Within r2SCAN + transition-state theory, a-InGaZnO4:H_i (168-atom model no. 7) (remark: a learned potential made the glass; the activation energy is too high, to judge by measurements) is found to have a log10 of the defect diffusion coefficient in cm²/s for charge state +1 at 100 °C of -17.6, a log10 of the defect diffusion coefficient in cm²/s for charge state +1 at 200 °C of -14.3, a log10 of the defect diffusion coefficient in cm²/s for charge state +1 at 300 °C of -12.2 and a log10 of the defect diffusion coefficient in cm²/s for charge state +1 at 400 °C of -10.7.